Calculated properties

crystal & case & method & mean Born effective charge on Sn atoms [e] & mean Born effective charge on Zr atoms [e] & mean Born effective charge on O atoms [e] \\
\hline
polar Pca2₁ phase of ZrO2 with 6.25 cat.% Sn & (001) film, -2% biaxial strain, one Zr30Sn2O64 SQS & r²SCAN+rVV10 & 4.63 & 5.37 & -2.66 \\